Calculated properties

* amorphous Al2O3 with 7.2 F per nm², N atom (bonded to 2 H and N) of intact adsorbed N2H4, coverage 0.90 per nm²: PBEsol ΔSCF on r²SCAN+rVV10 geometries (remark: not checked against measurements; one small patch, and a learned potential made the glass; the surface is metastable, as it has a lower form) N 1s core-level shift with respect to N bound to 2 H and another N in gaseous N2H4 1.15 eV
* CoSi2(111) without adsorbates, its outer trilayer consisting of one Co plane between two Si planes, N atom (bonded to 3 C, and to Si of the surface) of intact adsorbed NMe3, adsorbed at an areal density of 0.91/nm²: r²SCAN ΔSCF on r²SCAN+rVV10 geometries (remark: not checked against measurements) core-level N 1s binding-energy shift (relative to N bonded to 3 C in gaseous NMe3, after adding the adsorbate-free surface's work function) 1.14 eV, initial-state part of the N 1s shift (relative to N bonded to 3 C in gaseous NMe3, after adding the adsorbate-free surface's work function) 3.93 eV, final-state (screening) part of the N 1s shift (relative to N bonded to 3 C in gaseous NMe3, after adding the adsorbate-free surface's work function) -2.79 eV
* p(2×2)-O/Ir(111) (0.25 ML, fcc hollow), N atom (bonded to 2 C and Zr; one of 2 alike) of intact adsorbed Zr(NMe2)4, adsorbed at an areal density of 0.98/nm²: PBEsol ΔSCF on r²SCAN+rVV10 geometries (remark: not checked against measurements) N 1s photoemission binding-energy shift ΔEb from the N site bonded to 2 C and Zr in the gas-phase TDMAZr precursor, corrected by adding the surface's pre-adsorption work function 0.27 eV
* hexagonal GaN, F(i)–H(i) complex, charge 0, atom: N with 1 H at 1.01 Å, 3 Ga at 1.89 to 1.97 Å and 1 F at 2.31 Å, 1.0 Å from the defect: PBEsol ΔSCF on r²SCAN geometries (remark: such values missed their lab check) change in nitrogen 1s binding energy from its perfect-crystal value 0.40 eV
* pristine Ru(0001), N atom (in C5H16NSi2; bonded to H and 2 Si, and to Ru of the surface) of reacted SiMe3(NHSiMe3) (split into C5H16NSi2 (on Ru) and CH3 (on Ru)), adsorbed at an areal density of 0.99/nm²: PBEsol ΔSCF on r²SCAN+rVV10 geometries (remark: not checked against measurements; other products may be lower) core-level N 1s binding-energy shift (relative to N bonded to H and 2 Si in gaseous SiMe3(NHSiMe3), after adding the adsorbate-free surface's work function) 0.01 eV
* hydroxylated monoclinic HfO2(-111) surface (2.3 terminal OH/nm², 2.3 bridging OH/nm²), N atom (bonded to 2 C and Hf; accepting an H bond from O; one of 2 alike) of intact adsorbed HfCp(NMe2)3, adsorbed at an areal density of 0.76/nm²: HSE06 ΔSCF on r²SCAN+rVV10 geometries (remark: not checked against measurements) N 1s core-level shift relative to N bonded to 2 C and one Hf in gas-phase CpHf(NMe2)3 0.19 eV
* anatase TiO2 [I41/amd], N(O)–H(i) complex, charge 0, atom: N with 1 H at 1.03 Å, 3 Ti at 2.00 to 2.05 Å and 2 O at 2.53 Å, part of the defect: PBEsol ΔSCF on r²SCAN geometries (remark: such values missed their lab check) N 1s XPS chemical shift vs. N on the O site (q = -1) 0.59 eV
* SiO2 on Si3N4, N atom (bonded to 3 Si at 1.67 to 1.84 Å; 1.8 Å from the defect's centre; 1.8 Å into the amorphous Si3N4 from the interface) at a Si dangling bond (backed by two N and one O) (charge 0; spin moment 1 μB; 0.7 Å into the amorphous Si3N4 from the interface) in a stack: HSE06 ΔSCF (remark: atoms' shifts narrowly missed their lab check; one small model of the interface; the mean of any spin-split line) N 1s core-electron binding energy shift (ΔCEBE), zeroed at the interior average of the amorphous Si3N4 film without the defect 0.12 eV
* alpha-quartz SiO2 [P3221], N on O's site next to interstitial F, charge 0, atom: N with 1 F at 1.45 Å and 2 Si at 1.71 Å, part of the defect: r²SCAN ΔSCF (remark: such values missed their lab check) N 1s XPS chemical shift vs. N on the O site (q = -1) 5.63 eV, initial-state term of ΔEB(N 1s) (reference: N on the O site, defect charge -1) 5.24 eV, N 1s XPS shift due to final-state effects (referenced to nitrogen substituting for oxygen in the -1 charge state) 0.39 eV
* bare RuAl(110), N atom (bonded to 2 C and Si, and to Ru of the surface; one of 2 alike) of intact adsorbed SiH(NMe2)3, coverage 1.00 per nm²: PBEsol ΔSCF on r²SCAN+rVV10 geometries (remark: not checked against measurements; at best metastable, as a reacted form is lower; the hole is probably overscreened in this small cell) N 1s core-level shift relative to N bonded to 2 C and Si in gas-phase SiH(NMe2)3, with the work function of the adsorbate-free surface added 0.73 eV
* β-Si3N4, C(Si)–Vac(N) complex, charge +3, on the N site with 3 Si at 1.73 Å, atom: N with 1 C at 1.40 Å and 2 Si at 1.82 to 1.84 Å, 1.4 Å from the defect: HSE06 ΔSCF on r²SCAN geometries (remark: such values missed their lab check) ΔEB(N 1s) relative to the same site in the perfect lattice 2.67 eV, ΔEB(N 1s) relative to the perfect-crystal N site average 2.77 eV
* bare C54-phase TiSi2(001), N atom (bonded to 2 Si and 2 Ti of the surface) of adsorbed atomic N, adsorbed at an areal density of 0.64/nm²: PBEsol ΔSCF on r²SCAN+rVV10 geometries (remark: not checked against measurements; the thin slab distorts; the surface is metastable, as it has a lower form) ΔEB(N 1s) relative to N bound to 3 H in NH3(g), with the adsorbate-free work function φ added to the Fermi-referenced EB -4.72 eV
* bare Mo(110), N atom (in C10H24MoN3; bonded to C and Mo, and to 2 Mo of the surface; one of 2 alike) of reacted Mo(NtBu)2(NMe2)2 (split into C10H24MoN3 (on Mo) and C2H6N (on Mo)), coverage 0.65 per nm²: r²SCAN ΔSCF on r²SCAN+rVV10 geometries (remark: not checked against measurements; other products may be lower) core-level N 1s binding-energy shift (relative to N bonded to C and Mo in gaseous Mo(NtBu)2(NMe2)2, after adding the adsorbate-free surface's work function) 0.14 eV, initial-state part of the N 1s shift (relative to N bonded to C and Mo in gaseous Mo(NtBu)2(NMe2)2, after adding the adsorbate-free surface's work function) 2.25 eV, final-state (screening) part of the N 1s shift (relative to N bonded to C and Mo in gaseous Mo(NtBu)2(NMe2)2, after adding the adsorbate-free surface's work function) -2.11 eV
* Si(100)-(2×1), with one F on each dimer atom, N atom (bonded to 2 C, and to Si of the surface) of intact adsorbed pyridine, coverage 0.85 per nm²: HSE06 ΔSCF on r²SCAN+rVV10 geometries (remark: not checked against measurements; at best metastable, as a reacted form is lower; less sure, as electrons probably drifted into a level that the hole pulls down) core-level N 1s binding-energy shift (relative to N bonded to 2 C in gaseous pyridine) 2.20 eV
* c-BN, B(N), charge +2, atom: N with 4 B at 1.49 to 1.64 Å, 2.5 Å from the defect: r²SCAN ΔSCF (remark: such values missed their lab check; less sure, as charge may have moved towards the hole) change in nitrogen 1s binding energy from its perfect-crystal value 1.49 eV, final-state term of the N 1s CLS (referenced to the defect-free bulk) -0.35 eV
* wurtzite AlN, Si(Al), charge -1, atom: N with 1 Si at 1.80 Å and 3 Al at 1.86 to 1.98 Å, 1.8 Å from the defect: r²SCAN ΔSCF (remark: such values missed their lab check) change in nitrogen 1s binding energy from its perfect-crystal value -0.61 eV, N 1s BE shift due to initial-state effects, relative to the perfect lattice -0.35 eV, final-state term of the N 1s CLS (referenced to the defect-free bulk) -0.26 eV